compound & symmetry & case & theory & remark & result \\
\hline
TaW$_2$S$_2$Se$_2$Te$_2$ & P3m1, #156 & - & rev-vdW-DF2 & - & density of states within about 0.2 eV of the Fermi energy 0.465 states/eV per atom \\
Ta$_4$ZnTlC$_2$ (tantalum zinc thallium carbide) & P$\bar{6}$m2, #187 & - & vdW-DF & - & density of states within about 0.2 eV of the Fermi energy 0.379 states/eV per atom \\
Cr-Cd compound CrCd$_3$ & Pm$\bar{3}$m, #221 & - & LAK & not the ground state & density of states within about 0.2 eV of the Fermi energy 0.427 states/eV per atom; average band velocity magnitude at E$_F$ 9.564 10⁵ m/s; spin polarisation near the Fermi level -2.63 %; highest spin magnetic moment among all atomic sites 4.014 μ_B \\
Zr-Zn-In-Al compound ZrZnInAl & Pmmm, #47 & - & MS-B86bl & - & density of states within about 0.2 eV of the Fermi energy 0.260 states/eV per atom; average band velocity magnitude at E$_F$ 8.158 10⁵ m/s \\
In$_3$As$_2$Sb & P$\bar{3}$m1, #164 & - & r2SCAN+D3(BJ) & - & density of states within about 0.2 eV of the Fermi energy 0.440 states/eV per atom \\
CaPd$_3$Ge (calcium palladium germanide) & Imma, #74 & on the lattice of BaPd3Ge & r2SCAN+rVV10 & - & density of states within about 0.2 eV of the Fermi energy 0.401 states/eV per atom \\
Ca-Mg-Ni-Ga compound Ca$_2$MgNi$_4$Ga$_3$ & P$\bar{4}$m2, #115 & - & DFT-PBEsol & - & density of states within about 0.2 eV of the Fermi energy 0.661 states/eV per atom \\
V3Ta5 & P4/mmm & - & AM05 & - & density of states within about 0.2 eV of the Fermi energy 1.611 states/eV per atom \\
LiScNbCoCu2Al3 & Pm & - & DFT (LDA) & - & density of states within about 0.2 eV of the Fermi energy 0.768 states/eV per atom \\
BaAuRhP2 & I-4m2 & - & DFT-HSE06 & - & density of states within about 0.2 eV of the Fermi energy 0.559 states/eV per atom \\
Ta-Pt-Al compound Ta$_6$PtAl & Pm$\bar{3}$, #200 & on the lattice of V6PtAl & v2-sregTM & - & density of states within about 0.2 eV of the Fermi energy 1.091 states/eV per atom \\
Mo-Ni-Ag-Al compound MoNiAg$_2$Al$_6$ & Amm2, #38 & at 3 GPa & BEEF-vdW & - & density of states within about 0.2 eV of the Fermi energy 0.323 states/eV per atom \\
ZrNiSi3 & Cmmm & - & r2SCAN+rVV10 & - & density of states within about 0.2 eV of the Fermi energy 0.187 states/eV per atom \\
Nb2GaC MAX phase & P63/mmc & - & BEEF-vdW & - & density of states within about 0.2 eV of the Fermi energy 0.449 states/eV per atom \\
Ag-In compound Ag$_3$In & I4/mmm, #139 & -1.6% uniaxial strain along [001] & DFT-r2SCAN & - & density of states within about 0.2 eV of the Fermi energy 0.268 states/eV per atom; average band velocity magnitude at E$_F$ 13.86 10⁵ m/s; E$_{strain}$ 0.580 meV per atom; σ$_{uniaxial}$ (tensile > 0) -0.519 GPa \\
SnS & P63/mmc & - & r2SCAN-L & - & density of states within about 0.2 eV of the Fermi energy 0.132 states/eV per atom \\
Mg2Al & C2/c & - & DFT-HSE06 & - & density of states within about 0.2 eV of the Fermi energy 0.378 states/eV per atom \\
CoCuCl$_3$I & P1, #1 & - & optB88-vdW & - & density of states within about 0.2 eV of the Fermi energy 0.867 states/eV per atom; spin polarisation near the Fermi level -49.12 %; highest spin magnetic moment among all atomic sites 2.439 μ_B \\
Mn-Ir-Sn compound MnIr$_2$Sn & Fm$\bar{3}$m, #225 & - & AM05 & - & density of states within about 0.2 eV of the Fermi energy 0.475 states/eV per atom; average band velocity magnitude at E$_F$ 3.835 10⁵ m/s; spin polarisation near the Fermi level 22.67 %; highest spin magnetic moment among all atomic sites 3.700 μ_B \\
Nb$_5$Se$_4$ (niobium selenide) & I4/m, #87 & -0.75% uniaxial strain along [100] & DFT-r2SCAN & - & density of states within about 0.2 eV of the Fermi energy 0.515 states/eV per atom; E$_{strain}$ 0.275 meV per atom; σ$_{uniaxial}$ (tensile > 0) -0.610 GPa \\
Fe-Ga-Al compound FeGaAl & Pmmm, #47 & - & PBEsol+SOC & - & density of states within about 0.2 eV of the Fermi energy 0.729 states/eV per atom; highest spin magnetic moment among all atomic sites 0.002 μ_B \\
D022 NbAl3 & I4/mmm & +1% biaxial strain in the (110) plane & DFT-HSE06 & - & density of states within about 0.2 eV of the Fermi energy 0.120 states/eV per atom; E$_{strain}$ 3.375 meV per atom; average in-plane stress (tensile positive) 3.364 GPa \\
PtBa$_2$O$_2$F$_2$ & I4/mmm, #139 & -2.4% biaxial strain in the (110) plane & DFT (LDA) & - & density of states within about 0.2 eV of the Fermi energy 0.461 states/eV per atom \\
PtTaS2Se2 & C2/m & - & DFT (LDA) & - & density of states within about 0.2 eV of the Fermi energy 0.565 states/eV per atom \\
Sc2Au & I4/mmm & - & DFT-r2SCAN & - & density of states within about 0.2 eV of the Fermi energy 1.648 states/eV per atom; average band velocity magnitude at E$_F$ 2.440 10⁵ m/s \\
Ti$_2$Se$_3$ (titanium selenide) & R$\bar{3}$m, #166 & -1% uniaxial strain along [11-20] & HISS & - & density of states within about 0.2 eV of the Fermi energy 0.467 states/eV per atom \\
Ga$_5$N$_3$P$_2$ & R3m, #160 & -1.5% biaxial strain in the (0001) plane & DFT-PBEsol & - & density of states within about 0.2 eV of the Fermi energy 0.058 states/eV per atom; E$_{strain}$ 5.468 meV per atom; average in-plane stress (tensile positive) -4.050 GPa \\
La2Al2Pb3Ge & P3m1 & +1.6% uniaxial strain along [11-20] & WC & - & density of states within about 0.2 eV of the Fermi energy 0.537 states/eV per atom \\
Cu-Au-Ni-Sn compound CuAuNiSn$_2$ & P3m1, #156 & - & DFT (LDA) & - & density of states within about 0.2 eV of the Fermi energy 0.302 states/eV per atom; VRH shear modulus G 38.84 GPa; Hill-averaged Young's modulus 105.8 GPa; elastic stiffness constant C$_{11}$ 179.3 GPa; elastic stiffness constant C$_{12}$ 113.0 GPa; elastic stiffness constant C$_{13}$ 83.17 GPa \\
AgCuBi & I4/mmm & - & WC & - & density of states within about 0.2 eV of the Fermi energy 0.443 states/eV per atom \\
Au-Ag-Sn compound AuAg$_2$Sn$_2$ & Pmma, #51 & - & SCAN & - & density of states within about 0.2 eV of the Fermi energy 0.320 states/eV per atom \\
Y$_2$RePt$_3$Si$_4$ (yttrium rhenium platinum silicide) & P$\bar{4}$m2, #115 & - & DFT (LDA) & - & density of states within about 0.2 eV of the Fermi energy 0.370 states/eV per atom \\